Q: What does RPBE give for gallium oxide (R3̄c) (corundum phase, under uniaxial tensile stress in the [21̄1̄0] direction) (remark: not checked against measurements; in r2SCAN an instability sets in before the peak)?
A: The engineering tensile strain at peak stress is 10.6 %.

Q: What does HSE give for Sc on Hf's site in HfO2 (Pca21) (charge 0, spin 1/2, about C1 symmetry, nucleus: Sc with 7 O at 2.11 to 2.31 Å, part of the defect, 2.16 Å from the atom with the most spin) (remark: transition-metal guests' couplings missed their lab check; a lower, rearranged state exists; the electron may be partly the host's own)?
A: The smallest-magnitude principal value of the ⁴⁵Sc hyperfine tensor is -14.1 MHz, the eigenvalue of the hyperfine matrix A(⁴⁵Sc) with the middle absolute value is -14.4 MHz, the eigenvalue of the hyperfine matrix A(⁴⁵Sc) with the largest absolute value is -15.2 MHz and the core spin-polarisation part of the isotropic HFCC of scandium-45 is 1.46 MHz.

Q: What does HSE give for carbon replacing oxygen adjacent to hafnium replacing zirconium (CO–HfZr) in monoclinic zirconia (charge -1, spin 1/2, on the O site with 4 Zr at a mean 2.21 Å, about C1 symmetry, nucleus: Zr with 6 O at 2.06 to 2.33 Å and 1 C at 2.19 Å, 2.19 Å from the atom with the most spin) (remark: this charge is never the stable one)?
A: The quadrupole interaction constant eQV_zz/h for zirconium-91 is -26.6 MHz, the EFG asymmetry parameter η is 0.64, the Voronoi atomic spin population ρ is 0.024 electrons, the s-orbital spin population in the atom's PAW sphere is 0.005 electrons, the p-projected spin magnetization within the atom's PAW sphere is 0.004 electrons and the d-orbital spin population in the atom's PAW sphere is 0.009 electrons.

Task: estimate the HSE06 on r2SCAN geometries result for a Zn atom (bonded to 4 O at 1.86 to 2.11 Å) in amorphous Ga-Zn mixed oxide with a molar Ga-to-Zn ratio of 1:2 (defect-free, melt-quenched sample 5) (remark: such values missed their lab check; a learned potential made the glass).
Answer: QCC C_Q for Zn-67 34.4 MHz

Task: estimate the r²SCAN result for substitutional Fe on the Al site at a mixed-type threading dislocation with b = a + c in aluminum nitride (P6₃mc) (slip vector 1/3⟨11-23⟩, slip plane (11̄00), line sense [0001], minimum-energy core found, single defect in a cell 10.0 Å long along the line) (remark: not checked against measurements).
Answer: +1/0 charge-state transition energy at the dislocation core, referenced to the bulk valence band edge 1.32 eV, 0/-1 charge-state transition energy at the dislocation core, referenced to the bulk valence band edge 2.51 eV, -1/-2 charge-state transition energy at the dislocation core, referenced to the bulk valence band edge 3.37 eV, charge transition level ε(+1/0) in the bulk, relative to the VBM 0.34 eV and charge transition level ε(0/-1) in the bulk, relative to the VBM 3.10 eV

Task: estimate the r²SCAN result for a Zn atom (bonded to 4 O; to 5 O without the defect; 2.25 Å from the defect) at interstitial H (charge -1; as a hydroxyl; nearest metals Zn at 2.2 Å, Zn at 2.4 Å, In at 2.5 Å, Zn at 2.7 Å and In at 2.7 Å) in amorphous In-Ga-Zn-O (In:Ga:Zn = 5:1:6) (remark: not checked against measurements; a learned potential made the glass; it may ionize in a larger cell; metals trap two of the electrons, and in HSE06 such forms are almost never as stable as charge +1; without the cell's charged background, about 0.2 eV higher per unit of positive charge; with the core hole its sign may differ).
Answer: initial-state Zn 1s binding energy relative to the average for zinc in the defect-free film 0.81 eV and initial-state ΔBE(Zn 1s) vs. the same atom without the defect 0.74 eV

Q: What does r2SCAN+rVV10//rev-vdW-DF2 give for the reaction Zr(cyclo[CCHCHCHCH])(Cp)* → Zr(Cp)* + cyclo[CCHCHCHCH]* on Si-terminated ZrSi2(021) (axes c < a < b) (remark: the same calculation in rev-vdW-DF2 missed its lab check)?
A: The activation energy (Ea) relative to the adsorbed reactant state is 1.96 eV.

Q: What does r²SCAN give for aluminum replacing hafnium adjacent to tantalum replacing hafnium (AlHf–TaHf) in ordered Hf₀.₅Zr₀.₅O₂ (Pc) (alloy with ordered site occupancies, energetically preferred defect structure taken separately for each charge) (remark: not checked against measurements)?
A: The acceptor level (0/-1) above Ev is 4.22 eV, the pressure coefficient of the (0/-1) transition level relative to the valence band maximum is 15 meV/GPa and the pressure dependence of the (0/-1) level depth below EC, d(EC − ET)/dP is -2 meV/GPa.